Computed values

Crystal & Space group & Case & Functional & Calculated minimum vertical gap of the isolated monolayer minus its band gap [eV] & Depth of the highest occupied state below the vacuum level in an isolated layer [eV] & Vacuum level difference across the freestanding monolayer [eV] & Calculated ΔE$_{g}$ (free-standing 1L − bulk) [eV] & net magnetic moment per unit area of a freestanding monolayer [μB per nm²] \\
\hline
MgH$_{2}$F$_{10}$B$_{2}$ & P2$_{1}$/c & orbitals: B F H Mg & r2SCAN+rVV10 & 0.00 & 10.17 & 0.00 & 0.35 & 0 \\
Pb$_{2}$TeBr$_{2}$ & R-3m & - & vdW-DF-cx & 0.00 & 6.40 & 0.00 & 0.19 & 0 \\